Simulation summary

PBE predicts that kotulskite (PdTe) in No. 194 has a D(E) averaged from about 0.2 eV below to about 0.2 eV above EF of 0.524 states/eV per atom and an average Fermi velocity of 5.635 10⁵ m/s.